Computed values

transition-state theory on HSE06-D3(BJ)//r2SCAN+rVV10 gives the reaction O-SiCl3* + H → O-SiCl2* + HCl (ligand's removal by a hydrogen atom; following O-H* + SiCl4 → O-SiCl3* + HCl; the grafted Si is bonded to one O of the surface) on α-cristobalite SiO2(101) with 4.9 single silanols per nm² (1.63 nm² cell) (remark: not checked against measurements) a log10 of the rate of crossing the barrier in s⁻¹ (from the gas at 1 Torr, per free site, 100 °C) of -3.5, a log10 of the rate of crossing the barrier in s⁻¹ (from the gas at 1 Torr, per free site, 200 °C) of -1.6, a log10 of the rate of crossing the barrier in s⁻¹ (from the gas at 1 Torr, per free site, 300 °C) of -0.3 and a log10 of the rate of crossing the barrier in s⁻¹ (from the gas at 1 Torr, per free site, 400 °C) of 0.6.